Simulation summary

HISS gives Ag6CuNiIn4 [Cm] a calculated energy band gap of 0.0 eV.
HSE predicts that La4O4TeS [Cmmm] ((100) plane strained biaxially by +1.6%, remaining dimensions unchanged) has a calculated energy band gap of 3.2 eV.